When an O vacancy near the interface of monoclinic HfO2(001) on amorphous SiO2 (0.8 Å into the monoclinic HfO2 from interface 2, total charge 0, reaction: among the atoms of the O vacancy + H2, a step that forms Hf-H) is calculated with HISS (remark: one path at one site in one model; not checked against measurements), the energy of the final state relative to the neutral site alone and H2 in the gas is -2.24 eV.

We ran PW6B95-D3(BJ)//ωB97X-D3(BJ) on the product adduct in the gas-phase ligand-exchange reaction of WH2F4 with BH3 to give WH3F3 and BH2F (spin multiplicity 1) (remark: not checked against measurements) and found that its enthalpy at 298 K relative to the separated reactants is -141.2 kJ/mol.

We ran DFT-HSE06 on near-interface O vacancy in GeO2/Ge(111) (at a depth of 3.6 Å in amorphous GeO2 from interface 1, 2-fold coordinated by Ge) (remark: one site in one model; this method missed its lab check) and found that its effective correlation energy U (charge -1) is -0.40 eV.

When an In atom (with a share of the trapped electrons; neighbours O at 2.10, 2.17, 2.24 and 2.29 Å; nearest metal In at 2.92 Å; 1.67 Å from the defect) at an O vacancy with one H 4.1 Å away (charge -1; as H on metal; the missing O was bonded to 3 In and 1 Ga; the metals nearest to the vacant site are In at 1.6 Å, In at 1.7 Å, In at 2.5 Å, In at 3.3 Å and In at 3.4 Å) in non-crystalline In–Ga–Zn oxide with [In]:[Ga]:[Zn] = 4:1:1 is calculated with r2SCAN ΔSCF (remark: not checked against measurements; a learned potential made the glass; it may ionize in a larger cell; metals trap two of the electrons, and in HSE06 such forms are almost never as stable as charge +1; without the cell's charged background, about 0.2 eV higher per unit of positive charge), the core-level In 3d binding-energy shift (relative to its element's mean in the defect-free film) is -0.59 eV.

We ran DFT-HSE06 on S_O-Zr_Si in quartz (silicon(IV) oxide) (space group P3_221) (charge +3, spin 1/2, about C1 symmetry, nucleus: Zr with 6 O at 1.88 to 2.63 Å, part of the defect, 3.82 Å from the atom with the most spin) (remark: the isotropic part is numerically unsure by about 3 MHz; the isotropic part lacks core polarization) and found that its isotropic ⁹¹Zr hyperfine coupling a is 0.77 MHz.

We ran r2SCAN+rVV10 on the removal of one surface atom as GeCl2(g) on O adsorbed at 21.7 per nm² on Cl-terminated Ge(111) (one Cl on each top Ge) (lateral cell area of 1.25 nm²) (remark: not checked against measurements; a rebuilt layer, which a real surface needn't reach; an upper bound) and found that its removal energy (at the easiest site found, with any ligands taken from the surface) is 5.37 eV.

We ran r2SCAN-D4/SMD//B3LYP-D4 on the aqueous cleavage of the Ge-Ge bond of Ge(OH)-Ge at a corner of a ten-atom cage cut from germanium and capped with H, as on a (111) face (a cluster model of germanium) by F⁻ (3 further explicit waters, etchant at 1 mol/L, direct path with no adduct) (remark: this method missed its lab check) and found that its Gibbs energy of the reactant complex relative to the separated reactants (25 °C) is 21.3 kJ/mol, its Gibbs energy of the intermediate relative to the separated reactants (with the bond broken and a new group on the center, 25 °C) is 96.9 kJ/mol, its Gibbs energy of the second transition state relative to the separated reactants (H transfer, 25 °C) is 121.7 kJ/mol and its Gibbs energy of the product complex relative to the separated reactants (25 °C) is 58.4 kJ/mol.

We ran DFT-r2SCAN on an As dangling bond (backed by one Al, one Ga and one In) with added Br near the interface of Al2O3 on As-terminated In0.5Ga0.5As(001) (in In0.5Ga0.5As, 0.8 Å from the lower As-terminated In0.5Ga0.5As(001)/Al2O3 interface (no. 2)) (remark: one site in one model; shallow levels aren't counted; a lower structure may be missing; the passivant doesn't stay bonded at the defect; includes a wider rearrangement of the stack; the defect moves or rebonds away from this site) and found that its stable charge across the gap of In0.5Ga0.5As is -2 e.

We ran DFT-r2SCAN on an O atom (bonded to 2 Ga and 1 Zn; 3.38 Å from the defect) at an O vacancy (charge +2; the missing O was bonded to 2 Ga and 1 Zn; nearest metals Ga at 1.6 Å, Ga at 2.4 Å, Zn at 2.8 Å, Ga at 3.4 Å and Ga at 3.6 Å) in a-GaZnO (Ga:Zn = 5:1) (remark: such values missed their lab check; a learned potential made the glass) and found that its quadrupole coupling C_Q of ¹⁷O is 4.55 MHz and its field-gradient asymmetry η is 0.79.

We ran HSE06 on r2SCAN geometries on an In atom (bonded to 5 O and 1 H; to 5 O without the defect; 2.00 Å from the defect) at an O vacancy holding one H (charge +1; as H on metal; the missing O was bonded to 3 In; nearest metals In at 2.2 Å, In at 2.5 Å, In at 2.6 Å, In at 2.8 Å and Ga at 3.0 Å) in a-InGaO (In:Ga = 3:1) (remark: such values missed their lab check, which had only other elements; a learned potential made the glass) and found that its quadrupole coupling C_Q of ¹¹⁵In is -194 MHz.

When the etch step (*NH)(*O)Si(OH)2 + H2O(g) + H2O(g) → (*O)Si(OH)3 + *NH2 + H2O(g) (H2O breaking the Si-N back bond, with a second H2O as the proton's relay; once the site has reacted with 1 H2O) on amorphous Si2N2O surface with 1.7 NH2/nm², 3.4 OH/nm² and 3.4 NH/nm² (scission of the 1.71 Å bond at the Si with starting bonds Si-O 1.62, 1.63, 1.66 Å and Si-N 1.71 Å, in-plane cell area 1.18 nm²) is calculated with HSE06-D3(BJ)//r2SCAN+rVV10 (remark: r2SCAN+rVV10 missed its lab check on barriers; a higher saddle may lie on the way; its edge-sharing tetrahedra may be unusually reactive; one patch of a glass that a learned potential made; one site of one small amorphous model; the surface is metastable, as it has a lower form), the activation barrier (from the adsorbed state) is 2.27 eV, the transition-state energy (relative to the separated reactants) is 0.75 eV, the reverse barrier (from the adsorbed products) is 0.50 eV and the overall barrier (largest rise from any state to a later one, desorption included) is 2.34 eV.

When an O atom (bonded to 2 In and 2 Ga at 1.94 to 2.24 Å) in non-crystalline In–Ga–Zn oxide with [In]:[Ga]:[Zn] = 3:1:1 (defect-free, melt-quenched sample 7) is calculated with r2SCAN with semicore states (remark: such values missed their lab check; a learned potential made the glass), the quadrupole coupling C_Q of ¹⁷O is 1.70 MHz.